Computed values

Calculations on the point defect Ta_Sc in Sc2WRh9 (space group P4/mmm) (on 1 of 8 sublattice sites) with BEEF-vdW yield a near-Fermi-level density of states (DOS, window half-width ≈ 0.4 eV) of 0.863 states/eV per atom.
Calculations on the (100) surface plane of CoAgAl2 (space group I-4m2) (5.5 Å thick layer) with EAM (force field) yield a surface energy σ of 1.2 J m-2.
Calculations on MgZr2Mo (space group P4/mmm) with r2SCAN meta-GGA yield a V/N of 21 Å³ per atom.
Calculations on Ga2AlBAs4 (space group R3m) with SevenNet-0 (machine-learned potential) yield a ΔH_f of -0.2 eV atom⁻¹.
With HSE06 hybrid DFT, we obtain for the point defect Li_Sn in tetragonal rutile stannic oxide (on 1 of 8 sublattice sites) a calculated occupied-unoccupied gap of 0.413 eV.
Calculations on a nanosheet of Hf4S7Se (space group Cm) (2-layer-thick film) with rVV10 yield a VBM depth below vacuum of 6.3 eV.
Calculations on the point defect Mg_Sc× in MgScPd4Sn2 (space group R-3m) (32-site supercell) with r2SCAN meta-GGA yield a near-Fermi-level density of states (DOS, window half-width ≈ 0.4 eV) of 0.386 states/eV per atom.
With r2SCAN+SOC, we obtain for PtAg3Zn4 (space group P4/mmm) a near-Fermi-level density of states (DOS, window half-width ≈ 0.2 eV) of 0.270 states/eV per atom.
With SevenNet-l3i5 (machine-learned potential), we obtain for Y5SbBi4 (space group Immm) a V/N of 32 Å³ per atom.
Calculations on the point defect Fe_Ti (site 1 of 2) in HfTi5Nb2N8 (space group I4/mmm) (10% Fe doping) with DFT (PBEsol) yield a near-Fermi-level density of states (DOS, window half-width ≈ 0.4 eV) of 0.453 states/eV per atom, a spin polarisation in the vicinity of the Fermi level of -3.99 %, a cell spin magnetic moment of 3.303 Bohr magnetons and a maximum site-projected spin moment of 2.959 Bohr magnetons.
Calculations on the (001) surface plane of CaPdAs2 (space group Cmcm) (4.6 Å thick layer) with HSE03 yield a near-Fermi-level density of states (DOS, window half-width ≈ 0.2 eV) of 0.437 states/eV per atom.
With DFT-LDA, we obtain for Y3Fe2B2N3 (space group I4/mmm) a near-Fermi-level density of states (DOS, window half-width ≈ 0.2 eV) of 0.286 states/eV per atom, a spin polarisation in the vicinity of the Fermi level of -34.66 % and a maximum site-projected spin moment of 1.282 Bohr magnetons.
With HSE06 hybrid DFT, we obtain for the point defect Lu_Ba in Ba2LaTaO6 (space group R-3) (on 1 of 8 sublattice sites) (remark: doubtful: it includes the strain energy of another functional's geometry) a ΔE_sub of 1.8 eV.
With HSE06 hybrid DFT, we obtain for K3Na2I5 (space group Immm) a calculated widest gap in the density of states around E_F of 4.665 eV and a calculated occupied-unoccupied gap of 4.665 eV.
Calculations on the point defect Ag_Pd (4-fold site) in Ba2YPd3Sb4 (space group C222) (on 1 of 9 sublattice sites) with HSE06 hybrid DFT (remark: doubtful: it includes the strain energy of another functional's geometry) yield a ΔE_sub of 0.4 eV.
Calculations on MgCd3S2Te2 (space group Cm) with PET-OMat-S (machine-learned potential) yield a ΔH_f of -0.7 eV atom⁻¹.